Calculated properties

[DFT (r2SCAN)] Zr6NO (P-31c, trigonal), substitutional phosphorus impurity at the oxygen site, 1 in 4: substitution energy = 3.7 eV
[DFT (PBEsol)] Ga2Al2AsSb3 (Pm, monoclinic), substitutional sulfur impurity at the arsenic site (next to 1 Al and 3 Ga), 1 in 4 (remark: doubtful): substitution energy = 0.0 eV